Crystal & Space group & System & Method & Nearest-neighbor Sr-O distance (charge state 0) [Å] & Sr dopant offset from the lattice site at q = 0 [Å] \\
\hline
Si2ON2 & Cmc21 & Sr on Si's site & DFT-HSE06 & 2.20 & 2.07 \\